Computed values

- hydroxylated m-ZrO2(-111) with 4.5 × 10¹⁴ bridging OH/cm², reaction Hacac → acac* + H* (by O-H scission; Hacac = acetylacetone (enol)), 1.33 nm² surface unit cell: r2SCAN+rVV10 q_Bader of the reacting Zr atom at the transition state 2.69 e, q_Bader of the reacting H atom at the transition state 0.65 e
- the reaction Ru(cymene)(tmm)* → Ru(CH2C(CH)CH2)(cymene)* + H* on Ru(0001) precovered with 10.1 H per nm², 1.59 nm² cell, cymene: p-cymene, tmm: trimethylenemethane: optB88-vdW//rev-vdW-DF2 (remark: the same calculation in rev-vdW-DF2 missed its lab check on clean surfaces' barriers; the search may have missed a lower arrangement of the layer; the clean surface's value is doubtful) ΔΔE_TS (covered − clean, each vs. gas phase) 0.17 eV
- NH3 attack on the germanium model cluster GeH2(GeH3)-GeH3 with Ge–Ge bond rupture in aqueous solution, 3 additional explicit water molecules, 1 M etchant, direct pathway without adduct formation: LC-ωPBE-D3(BJ)/SMD//B3LYP-D4 (remark: this method missed its lab check; no saddle was found, so a constrained structure stands in for it) free energy of the second transition state (formation of the Ge–O bond) relative to the isolated reactants at 25 °C 155.6 kJ mol⁻¹
- otherwise H-covered Si(110), reaction CH3* + H* → CH4(g) (recombinative desorption) at two bonded surface atoms (Ge-CH3 and Ge-H), 1.25 nm² cell: transition-state theory on HSE06-D3(BJ)//r2SCAN+rVV10 with a ωB97M-V cluster correction (remark: r2SCAN+rVV10 missed its lab check on barriers) lg(k/s⁻¹), path start → TS, at 400 °C -7.6, lg(k/s⁻¹), path start → TS, at 600 °C -2.7, lg(k/s⁻¹), path start → TS, at 800 °C 0.4, lg(k/s⁻¹), path start → TS, at 1000 °C 2.5